* SiO2/Si(110), Si vacancy (charge 0; 6.7 Å into the Si from the interface; nearest its centre are Si at 2.0 Å, Si at 2.0 Å and Si at 2.1 Å) in a stack: PBEsol on HSE06 geometries (remark: atoms' shifts narrowly missed their lab check; one small model of the interface) initial-state Si 2p binding-energy shift caused by the defect (one atom 2.0 Å from the defect's centre, the lower in value of 2 sorts there) 0.41 eV, initial-state Si 2p binding-energy shift caused by the defect (one atom 2.0 Å from the defect's centre, the higher in value of 2 sorts there) 0.61 eV, initial-state Si 2p binding-energy shift caused by the defect (mean over 2 atoms 2.1 Å from the defect's centre) 0.42 eV, initial-state Si 2p binding-energy shift caused by the defect (one atom 3.5 Å from the defect's centre, the lower in value of 2 sorts there) 0.21 eV, initial-state Si 2p binding-energy shift caused by the defect (mean over 2 atoms 3.5 Å from the defect's centre, the higher in value of 2 sorts there) 0.28 eV, initial-state Si 2p binding-energy shift caused by the defect (one atom 3.6 Å from the defect's centre) 0.25 eV
* HfO2/SiO2 gate stack on Si(001), Si dangling bond (backed by three Si) (charge 0; spin moment 1 μB; 0.6 Å into the Si from the Si/SiO2 interface at the channel's upper face; nearest its centre are Si at 0.0 Å, Si at 2.3 Å and Si at 2.4 Å) in a stack: PBEsol on HSE06 geometries (remark: atoms' shifts narrowly missed their lab check; one small model of the interface) initial-state Si 2p binding-energy shift caused by the defect (one atom 0.0 Å from the defect's centre) 0.18 eV, initial-state Si 2p binding-energy shift caused by the defect (one atom 2.3 Å from the defect's centre) 0.04 eV, initial-state Si 2p binding-energy shift caused by the defect (mean over 2 atoms 2.4 Å from the defect's centre) 0.03 eV, initial-state Si 2p binding-energy shift caused by the defect (one atom 3.4 Å from the defect's centre) 0.05 eV, initial-state O 1s binding-energy shift caused by the defect (one atom 3.5 Å from the defect's centre) 0.00 eV, initial-state Si 2p binding-energy shift caused by the defect (one atom 3.5 Å from the defect's centre) 0.03 eV